Simulation summary

crystal	symmetry	theory	Cr–neighbour distance averaged over the 6 closest atoms [Å]
spinel CuTiCrS4	No. 74	GGA-PBEsol	2.375
Ti3Cr2N5	No. 12	GGA-PBEsol	2.068